Q: What does DFT-PBEsol give for substitutional Fe on the W site at the 1/2⟨111⟩ screw dislocation in cubic W (space group Im-3m) (Burgers vector 1/2⟨111⟩, line along ⟨111⟩, one defect per 8.2 Å of line)?
A: The shortest interatomic distance to Fe in the bulk crystal is 2.71 Å, the Lowdin charge of Fe, bulk is 0.52 e and the Hirshfeld moment on the Fe atom in the bulk crystal is 2.21 μ_B.